{"compound": "Sc2CoRu", "space_group": "Fm-3m", "system": "(311) surface", "method": "r²SCAN", "work function φ [eV]": 3.5}
{"compound": "tetragonal NbP(110) slab", "space_group": "I41md", "method": "r²SCAN", "work function φ [eV]": 3.9}
{"compound": "tetragonal HfTiPd2(100) slab", "space_group": "I4/mmm", "method": "r²SCAN", "work function φ [eV]": 3.9}
{"compound": "tetragonal ScTi3C3N(001) slab", "space_group": "P4/nmm", "method": "r²SCAN", "work function φ [eV]": 3.0}
{"compound": "orthorhombic Cu3Al2(001) slab", "space_group": "Cmcm", "method": "r²SCAN", "work function φ [eV]": 4.7}
{"compound": "monoclinic NaTi2Ta2N5(101) slab", "space_group": "C2/m", "method": "PBEsol", "work function φ [eV]": 2.6}
{"compound": "Zr4MoC5", "space_group": "I4/m", "system": "(001) surface", "method": "r²SCAN", "work function φ [eV]": 3.6}
{"compound": "hexagonal Pt3In2(0001) slab", "space_group": "P63/mmc", "method": "r²SCAN", "work function φ [eV]": 4.8}
{"compound": "orthorhombic NbVN3(001) slab", "space_group": "Cmcm", "method": "r²SCAN", "work function φ [eV]": 4.3}
{"compound": "BaAc2GeSe2", "space_group": "Pmmn", "system": "(103) surface", "method": "r²SCAN+rVV10", "work function φ [eV]": 2.9}
{"compound": "cubic Zr3In(221) slab", "space_group": "Pm-3n", "method": "r²SCAN", "work function φ [eV]": 3.7}
{"compound": "orthorhombic W2Be3Si(110) slab", "space_group": "Cmcm", "method": "r²SCAN", "work function φ [eV]": 4.9}